First-principles data

TaPdNiTe3, two-dimensional crystal / hybrid DFT (HSE06) (remark: doubtful) / density of states within about 0.4 eV of the Fermi level 0.241 states/eV per atom
hexagonal Y2NiGe3 (space group P6/mmm, no. 191), neutral nickel-site vacancy (V(Ni)), 24-atom supercell / DFT (r2SCAN) / density of states within about 0.4 eV of the Fermi level 0.349 states/eV per atom
orthorhombic Nb6TaMo (space group Cmcm, no. 63) / DFT (r2SCAN) / density of states within about 0.4 eV of the Fermi level 1.215 states/eV per atom / energy of mixing from Nb3Mo and Nb3Ta in the I4/mmm structure 1.394 meV/atom
cubic Pt7Ni (space group Fm-3m, no. 225) / BLYP / density of states within about 0.4 eV of the Fermi level 1.454 states/eV per atom / spin polarisation near the Fermi level -21.79 % / largest spin moment on one atom 0.871 μB
tetragonal TaMnPt2 (space group I4/mmm, no. 139) / hybrid DFT (HSE06) / density of states within about 0.4 eV of the Fermi level 0.415 states/eV per atom / spin polarisation near the Fermi level -42.68 % / largest spin moment on one atom 3.909 μB
tetragonal Hf4ZrCN4 (space group I4mm, no. 107), substitutional oxygen on the nitrogen site (O(N)) (site 1 of 4), 1 out of 20 / DFT-PBEsol / density of states within about 0.4 eV of the Fermi level 0.264 states/eV per atom
tetragonal Pd5Se8 (space group I-4m2, no. 119), neutral selenium-site vacancy (V(Se)) (3-fold site), 26-atom supercell / DFT (r2SCAN) / density of states within about 0.4 eV of the Fermi level 0.422 states/eV per atom
orthorhombic Ru15Rh (space group Amm2, no. 38), neutral ruthenium-site vacancy (V(Ru)) (site 1 of 11), 48-atom supercell / hybrid DFT (HSE06) / density of states within about 0.4 eV of the Fermi level 0.678 states/eV per atom
orthorhombic Sc6Ru5Sn (space group Immm, no. 71) / DFT (r2SCAN) / density of states within about 0.4 eV of the Fermi level 0.397 states/eV per atom
monoclinic Y4CuSeS2 (space group P2/m, no. 10), substitutional phosphorus on the selenium site (P(Se)), 1 out of 4 / hybrid DFT (HSE06) / density of states within about 0.4 eV of the Fermi level 0.434 states/eV per atom
tetragonal Mg9InGa2 (space group P4/mmm, no. 123) / r2SCAN+D3(BJ)-ATM / density of states within about 0.4 eV of the Fermi level 0.368 states/eV per atom
Mg2Pt3Pd8 (space group P-1), neutral Pt-on-Pd antisite (next to 2 Mg, 8 Pd and 2 Pt), 26-atom cell / DFT (r2SCAN) / density of states within about 0.4 eV of the Fermi level 1.020 states/eV per atom
hexagonal Co3Ag (space group P-6m2, no. 187) / DFT (r2SCAN) / density of states within about 0.4 eV of the Fermi level 0.787 states/eV per atom / spin polarisation near the Fermi level -68.65 % / largest spin moment on one atom 1.973 μB
Ti2Pd3 (space group C2/m), Ag substituting for Ti, 1 in 12 / hybrid DFT (HSE06) / density of states within about 0.4 eV of the Fermi level 0.475 states/eV per atom
D88 Ti5Si3, substitutional rhenium on the silicon site (Re(Si)), 1 out of 12 / DFT (r2SCAN) / density of states within about 0.4 eV of the Fermi level 0.722 states/eV per atom
hexagonal UPdGa (space group P-62m, no. 189), substitutional zinc on the palladium site (Zn(Pd)) (next to 6 Ga and 3 U), 16.7% Zn substitution / hybrid DFT (HSE06) / density of states within about 0.4 eV of the Fermi level 0.382 states/eV per atom / spin polarisation near the Fermi level 11.45 % / net spin moment of the cell 14.14 μB / largest spin moment on one atom 2.085 μB
tetragonal CaZrFe4Si4 (space group P4/mmm, no. 123), neutral zirconium antisite on the iron site (Zr(Fe)), 40-atom supercell / DFT (r2SCAN) (remark: doubtful: the cell isn't fully relaxed) / density of states within about 0.4 eV of the Fermi level 0.471 states/eV per atom / spin polarisation near the Fermi level -11.02 % / net spin moment of the cell 34.7 μB / largest spin moment on one atom 2.558 μB
triclinic In3S4 (space group P-1, no. 2), neutral boron interstitial (B(i)), 35-atom supercell / DFT-PBEsol / density of states within about 0.4 eV of the Fermi level 0.161 states/eV per atom
SrIrBN (space group P4/nmm), O substituting for N, 1 in 8 / HISS (remark: doubtful: the cell isn't fully relaxed) / density of states within about 0.4 eV of the Fermi level 0.208 states/eV per atom
tetragonal CsCu4S3 (space group P4/mmm, no. 123), substitutional chlorine on the sulfur site (Cl(S)) (8-fold site), 8.33% Cl substitution / DFT-PBEsol (remark: doubtful: the average over energy may be far from the value at the Fermi level itself, and can even change the other way) / density of states within about 0.4 eV of the Fermi level 0.454 states/eV per atom
La4Ge3 (space group I-43d), neutral H interstitial, 28-atom cell / HISS+SOC (remark: doubtful) / density of states within about 0.4 eV of the Fermi level 0.316 states/eV per atom
monoclinic Ag3Cd2BiO6 (space group C2/m, no. 12), substitutional sulfur on the oxygen site (S(O)) (site 2 of 2), 1 out of 18 / hybrid DFT (HSE06) (remark: doubtful: the average over energy may be far from the value at the Fermi level itself, and can even change the other way) / density of states within about 0.4 eV of the Fermi level 0.023 states/eV per atom
hexagonal Mg2PdGa3 (space group P63/mmc, no. 194) / GAM (remark: doubtful) / density of states within about 0.4 eV of the Fermi level 0.307 states/eV per atom
trigonal Sn7Ge6Si3 (space group P3m1, no. 156) / DFT-PBEsol / density of states within about 0.4 eV of the Fermi level 0.173 states/eV per atom